orthorhombic TlEr3Te2 (010) surface (Immm, No. 71) by r2SCAN+rVV10 → E_surf 0.77 J/m^2